Simulation summary

At the ωB97M-V/C-PCM//B3LYP-D4 level, the aqueous oxidation of the In-As bond of In(OH)2(H2O)-AsH2 (a cluster model of InAs) by H2O2 (2 further explicit waters, etchant at 1 mol/L, multistep oxidation) (remark: this method missed its lab check; the change with temperature is unreliable; probably too high, as this functional overestimates saddles with a long O-O bond; the metal has fewer neighbors than in many solids, so may react far more easily than its film; the metal may hold too few waters; ωB97M-V's barriers on metals are below measured ones) shows a per-bond log10 TST rate (rate in s⁻¹) for 1 M etchant at T = 80 °C of -5.1.